First-principles data

Task: estimate the r2SCAN+rVV10 result for PtO(NO3)2 [Cmme, No. 67].
Answer: mass density 4.47 g/cm^3, energy above the convex hull of competing phases 144 meV per atom, crystal binding energy relative to isolated atoms 3.77 eV atom⁻¹ and Fermi-level density of states 0.20 per eV per atom

Q: What does r2SCAN+U give for MgMnScO4 [P4/nmm]?
A: The mass density is 4.13 g/cm^3, the energy above the convex hull of competing phases is 214 meV per atom and the Fermi-level density of states is 0.10 per eV per atom.

Task: estimate the optB86b-vdW result for As2TeSeS [P21/m, No. 11].
Answer: mass density 4.93 g/cm^3 and energy above the convex hull of competing phases 50 meV per atom

Q: What does r²SCAN give for HoTi2Al [Cmcm]?
A: The mass density is 5.69 g/cm^3, the energy above the convex hull of competing phases is 94 meV per atom and the Fermi-level density of states is 0.82 per eV per atom.

Task: estimate the r²SCAN result for intermetallic Nb5Co3 [Cmmm, No. 65].
Answer: mass density 8.62 g/cm^3, crystal binding energy relative to isolated atoms 5.84 eV atom⁻¹ and Fermi-level density of states 0.679 per eV per atom

Q: What does r²SCAN give for intermetallic NbMoSn2 [P-3m1, No. 164]?
A: The mass density is 6.92 g/cm^3, the energy above the convex hull of competing phases is 70 meV per atom, the crystal binding energy relative to isolated atoms is 4.67 eV atom⁻¹ and the Fermi-level density of states is 0.38 per eV per atom.

Q: What does r2SCAN+rVV10 give for LaTiSbS6 [Pmc21, No. 26]?
A: The mass density is 4.20 g/cm^3, the energy above the convex hull of competing phases is 112 meV per atom and the crystal binding energy relative to isolated atoms is 4.59 eV atom⁻¹.

Q: What does r2SCAN+U give for Cs23Ti12O35 (cesium titanium oxide) [Cm, No. 8]?
A: The mass density is 4.25 g/cm^3 and the energy above the convex hull of competing phases is 28 meV per atom.